ReFeNi2 (space group Pmmm) was studied in r2SCAN, where its magnetic moment equals 1.01 μB/atom.
CoNb2N3 (space group P-62m) was studied in r2SCAN (remark: the magnetic order is undecided), where its magnetic moment equals 0.30 μB/atom.
Within r2SCAN+rVV10, BiAl3Te6 (space group P-1) is found to have a magnetic moment of 0.00 μB/atom.
AlRuO3 (space group P2/c) was studied in r2SCAN (remark: the magnetic order is undecided), where its magnetic moment equals 0.00 μB/atom.
YAu3O6 (space group Pmmn) was studied in r2SCAN+rVV10, where its magnetic moment equals 0.00 μB/atom.
InHf3N5 (space group Cm) was studied in r2SCAN, where its magnetic moment equals 0.00 μB/atom.
Sc2Ag3Ge3 (space group Amm2) was studied in r2SCAN, where its magnetic moment equals 0.00 μB/atom.
Mo5N4 (space group Cm) was studied in r2SCAN, where its magnetic moment equals 0.00 μB/atom.